HSE run on Ru₂CoNi₃Al₆ (No. 156), neutral vacancy on the nickel sublattice (VNi) (site 1 of 3), 36-site supercell finished: average DOS within approximately ±0.4 eV of the Fermi level = 0.304 states/eV per atom
GGA-PBEsol run on Sc₄IrCo₂ (No. 166), zinc-on-cobalt substitution (ZnCo), 1 out of 8 finished: average DOS within approximately ±0.4 eV of the Fermi level = 0.585 states/eV per atom